Calculated properties

The (V_Al–F_O) defect complex in corundum (alumina) (charge -1, spin 1/2, about C1 symmetry, nucleus: Al with 6 O at 1.83 to 1.99 Å, 1.93 Å from the atom with the most spin) was studied in r2SCAN on HSE06 geometries (remark: the isotropic part lacks core polarization), where its isotropic ²⁷Al HFCC equals -20.4 MHz and its axial part b of the aluminum-27 hyperfine interaction (A∥ = A_iso + 2b) equals 1.02 MHz.